Sn on Zr's site in amorphous ZrB2 (mean over sites) was studied in RPBE on r²SCAN geometries (remark: not checked against measurements; a learned potential made the glass; some hops differ from the host atom's; sites were chosen for an easy hop of the host's atom), where its dopant–vacancy pair binding energy, adjacent Zr vacancy, positive if attractive equals 0.29 eV.